Calculated properties

crystal & method & r2SCAN square-wire resistivity ρ (w = 8 nm, T = 300 K) [μΩ-cm] \\
\hline
AlB2-type MgB$_2$ & DFT-r2SCAN & 17.6 \\